Task: estimate the dielectric-dependent PBE0 result for an a-Ca<sub>0.9</sub>Hf<sub>0.1</sub>O<sub>1.1</sub>/GaN gate stack (remark: a learned potential made the glass).
Answer: computed gate dielectric bandgap 4.914 eV

Task: estimate the r²SCAN result for the interface between crystalline TiWC<sub>2</sub> and a-ZrO<sub>2</sub>, with 2 O/nm² at the interface (remark: a learned potential made the glass).
Answer: work function Φ of the detached electrode 5.147 eV and W<sub>sep</sub> (unrelaxed) 2.766 J/m2

Q: What does r²SCAN+rVV10 give for the orthorhombic ScAlN<sub>2</sub>(110)/face-centered cubic Pd(110) interface (remark: this method missed its lab check)?
A: The bulk static dielectric constant of the film material along the film normal is 10.3 and the bulk ε<sub>∞</sub>,zz of the film material (z along the film normal) is 5.37.

Task: estimate the r²SCAN+rVV10 result for the cubic PdCu<sub>3</sub>(100)/tetragonal Ba<sub>3</sub>SiO<sub>5</sub>(001) interface.
Answer: shortest nearest-neighbour distance across the interface 1.89 Å and dipole-induced potential shift at the interface 3.71 eV

Q: What does r²SCAN+rVV10 give for Cu(111) deposited on YVO<sub>4</sub>(110) (zircon structure)?
A: The interfacial distance is 1.99 Å.

Task: estimate the r²SCAN+rVV10 with HSE06 band edges result for a bilayer with WSi<sub>2</sub>N<sub>4</sub> on top of GaTe (remark: this method failed a lab check: barrier for holes).
Answer: hole barrier from the bottom layer into the top layer 0.085 eV

Task: estimate the HSE06 with spin–orbit coupling result for the interface of In<sub>x</sub>Ga<sub>1−x</sub>P (x = 0.4375) with In<sub>x</sub>Ga<sub>1−x</sub>As (x = 0.0625), (001) orientation, at the in-plane lattice constant of GaAs.
Answer: electron barrier from the first layer into the second layer -0.271 eV, hole barrier from the first layer into the second layer -0.493 eV, computed bandgap of the first layer 1.955 eV and computed bandgap of the second layer 1.191 eV

Q: What does r²SCAN+rVV10 give for Cd(0001) deposited on WSi<sub>2</sub>(110) (molybdenum disilicide structure)?
A: The work of interfacial separation per unit area is 1.42 J/m2, the W<sub>adh</sub> (upper limit 2 × metal surface energy) is 0.92 J/m2, the contact angle is 0 degrees and the interfacial distance is 2.59 Å.

Q: What does r²SCAN+rVV10 give for the cubic ZrRu(110)/tetragonal K<sub>2</sub>HgO<sub>2</sub>(001) interface?
A: The shortest nearest-neighbour distance across the interface is 2.06 Å and the dipole-induced potential shift at the interface is 2.47 eV.

Q: What does r²SCAN+rVV10 give for the orthorhombic BaZnF<sub>4</sub>(010)/TiO<sub>2</sub>(110) (P4<sub>2</sub>/mnm) interface?
A: The interface separation energy is 0.48 J/m2, the shortest nearest-neighbour distance across the interface is 2.12 Å and the dipole-induced potential shift at the interface is -1.18 eV.

Task: estimate the dielectric-dependent PBE0 result for an a-Hf<sub>0.9</sub>Al<sub>0.1</sub>O<sub>1.19</sub>N<sub>0.51</sub>/Ga<sub>2</sub>AsP gate stack (remark: a learned potential made the glass; this method failed its lab check).
Answer: computed gate dielectric bandgap 4.380 eV

Task: estimate the r²SCAN+rVV10 with HSE06 band edges result for tetragonal BaTe<sub>3</sub>(101) with a hexagonal NbSi<sub>2</sub>(0001) overlayer (remark: this method failed a lab check: a barrier's change between two metals on one substrate).
Answer: Schottky barrier height for electrons 0.70 eV and Schottky barrier height for holes 0.69 eV